When an isolated slab with 5 metal-atom layers built from bulk ferroelectric Pca21 HfO₂ in the (111) orientation (polar axis along c, under +3% biaxial strain, clean surfaces) is calculated with r2SCAN on r2SCAN+rVV10 geometries (remark: not checked against measurements), the energy of the equally strained parent crystal relative to the unstrained bulk monoclinic (P21/c) phase is 116.9 meV per cation and the E_vac(P+ face) − E_vac(P− face) is -0.81 eV.

When a free-standing (101) film of 8 cation layers cut from polar orthorhombic (Pca21) ZrO2 (polar axis c, at -3% biaxial strain, bare, faces named by its polarization as cut) is calculated with one-shot HSE06 on r2SCAN+rVV10 orbitals and geometries (remark: not checked against measurements), the energy of the equally strained parent crystal relative to the unstrained bulk monoclinic (P21/c) phase is 134.3 meV per cation.